Simulation summary

NbRh (P4/mmm) | EV93 | density of states within about 0.4 eV of the Fermi level: 0.888 states/eV per atom
TaNbCo$_5$Ni (P4/mmm), Nb$_\text{Co}^{×}$ defect (next to 6 Co, 2 Nb, 2 Ni and 2 Ta), simulation box of 32 atoms | DFT (PBEsol) | density of states within about 0.4 eV of the Fermi level: 0.925 states/eV per atom | spin polarisation near the Fermi level: -3.41 % | net spin moment of the cell: 1.775 μB | largest spin moment on one atom: 0.257 μB
Hf$_2$ZrS$_4$Se$_2$ (C2), two-dimensional structure, 2 ML | r2SCAN+D3(BJ) (remark: doubtful) | mean electron mass: 0.46 m_e
Ba$_2$Mg$_2$Sb$_3$ (P$\bar{1}$) | hybrid DFT (HSE06) | computed widest gap near the Fermi level: 0.734 eV | computed gap between filled and empty levels: 0.734 eV
CaScSe$_2$ (R$\bar{3}$m) | DFT (r2SCAN) | energy of formation: -2.04 eV/atom
α-Ti$_2$O$_3$, In$_\text{Ti}$ defect, sublattice concentration 1/16 | MS-PBEl | density of states within about 0.4 eV of the Fermi level: 0.442 states/eV per atom
Zr$_3$B$_4$ (Immm) | DFT (r2SCAN) | density of states within about 0.4 eV of the Fermi level: 0.420 states/eV per atom
RbLiSnF6 (P312), neutral F vacancy, 27-atom cell | DFT (r2SCAN) (remark: doubtful: two programs disagree under PBEsol) | largest spin moment on one atom: 0.150 μB
Ni$_2$GeO$_4$ (I4$_1$/amd), Si$_\text{Ge}$ defect, sublattice concentration 1/4 | DFT (PBEsol) | net spin moment of the cell: 16 μB | largest spin moment on one atom: 1.543 μB
Cd$_2$HfTiO$_6$ (R3) | DFT (r2SCAN) | mean electron mass: 0.97 m_e
SnSiGe$_2$ (Imm2), (010) surface plane, 13.6 Å thick hydrogen-passivated film | TASK | computed band gap: 0.47 eV
Ti3S (Cmcm) | PET-MAD-S 1.6 (machine-learned potential) (remark: without LO-TO splitting) | top optical phonon: 380 cm-1
BaSr$_4$O$_5$ (C2/m), (010) surface plane, thickness t = 7.3 Å | r2SCAN+D4 | surface energy: 1.18 J/m2
Au$_5$Ag$_4$Zn (P4/mmm), (101) surface plane, thickness t = 11.4 Å | DFT (r2SCAN) | mean distance to the nearest neighbour: 2.767 Å | distance between the film's outermost nuclei: 10.96 Å | shortest distance between two atoms: 2.579 Å
In$_2$Ga$_2$As$_3$Sb (Pmm2), V$_\text{Ga}^{×}$ defect (next to 4 As), 32-atom supercell, elemental reference states | PET-OMat-S+D3(BJ) (machine-learned potential) | defect formation energy: 2.61 eV
Sr2Cu3Al6 (P-62m) | r2SCAN+D3(BJ)-ATM (remark: doubtful) | density of states within about 0.4 eV of the Fermi level: 0.382 states/eV per atom
ZnNiGaO$_4$ (Imma), Cd$_\text{Zn}$ defect, sublattice concentration 1/4 | EV93 | density of states within about 0.4 eV of the Fermi level: 0.221 states/eV per atom | spin polarisation near the Fermi level: 94.21 % | net spin moment of the cell: 3.996 μB | largest spin moment on one atom: 0.806 μB
ScOBr, V$_\text{Br}^{×}$ defect in a sheet, simulation box of 24 atoms | DFT (PBEsol) (remark: doubtful) | electron affinity: 3.92 eV
HfNb$_2$TiO$_8$ (Cmm2) | DFT (PBEsol) | density of states within about 0.4 eV of the Fermi level: 0.537 states/eV per atom | spin polarisation near the Fermi level: 28.27 % | largest spin moment on one atom: 0.384 μB
BaCa4Mg (P4/mmm), Ag substituting for Mg, 1 in 4 | MACE-MPA-0 (machine-learned potential) | substitution energy: -0.37 eV
LaCu$_2$F$_6$ (C2/m), (110) surface plane, thickness t = 3.7 Å | WC | net moment: 0.11 μB/atom
RbBeCl$_3$ (C2/m), H$_\text{i}^{×}$ defect, simulation box of 30 atoms | v2-sregTM (remark: doubtful: differences from other cells or methods may come from unequal k-meshes, smearings or other settings) | largest spin moment on one atom: 0.351 μB
TiZn$_6$ (R$\bar{3}$m), Ti$_\text{Zn}^{×}$ defect (next to 3 Ti and 8 Zn), simulation box of 28 atoms | MS0 | density of states within about 0.4 eV of the Fermi level: 0.461 states/eV per atom
MnBi$_2$GeS$_6$ (R3), Mg$_\text{Bi}$ defect (site 1 of 2), sublattice concentration 1/6 | BEEF-vdW (remark: not the ground state; doubtful: the moment doesn't fit the electron count, so bands are partly filled on this k-mesh) | net spin moment of the cell: 10.24 μB | largest spin moment on one atom: 3.908 μB
Ga$_5$PAs$_4$ (Imm2) | DFT (r2SCAN) | energy of formation: -0.47 eV/atom
Ca$_2$Ga$_2$Al$_5$ (P4/mmm), Ga$_\text{Al}^{×}$ defect (10-fold site), 36-atom supercell, elemental reference states | DFT (r2SCAN) | defect formation energy: -0.08 eV
TaVB$_3$ (Cmcm), (001) surface plane, thickness t = 4.6 Å | DFT (r2SCAN) | density of states within about 0.2 eV of the Fermi level: 0.462 states/eV per atom
Pd2Te, (001) film, about 12 Å thick, with Ag for the outermost Pd | DFT (r2SCAN) | work function: 3.91 eV
HfZr2S3Se3 (R3) | PET-OMAD-S+D3(BJ) (machine-learned potential) | shear modulus (Hill average): 32.12 GPa | Young's modulus (Hill average): 78.14 GPa | elastic constant C11: 123.4 GPa | elastic constant C12: 26.71 GPa | elastic constant C13: 17.50 GPa | elastic constant C33: 64.92 GPa
Sr$_4$CaS$_5$ (I4/mmm), H$_\text{i}^{×}$ defect, 30-atom supercell, elemental reference states | hybrid DFT (HSE06) | defect formation energy: 2.12 eV
CsYCdBr$_6$ (P312), (11$\bar{2}$0) surface plane, thickness t = 10.7 Å | optB88-vdW | electron affinity: 3.89 eV
MnNi2Zn (Fm-3m), (110) surface, 4.0 Å film | HISS | computed band gap: 0.00 eV